Simulation summary

## Ge3TeSe2 (Cmc2_1)
hybrid DFT (HSE06) results
calculated 1L band gap: 1.99 eV

## ordered MoSe0.5S1.5 (P3m1), S(Se) center, defect formation energy minimized over growth conditions
r2SCAN+rVV10 with HSE06 band edges results
formation energy (EF = Eg/2): -0.07 eV

## Y4Co4Ga (C2/m), (001) surface, ending in half a plane of Ga over Co
DFT (r2SCAN) results
directionally averaged tensile surface stress: 1.3 N/m

## Ba4HfRu3O12 (R-3m), (0001) face, Ru termination above Ba, from the bulk band edges
hybrid DFT (HSE06) results
ionisation energy: 4.55 eV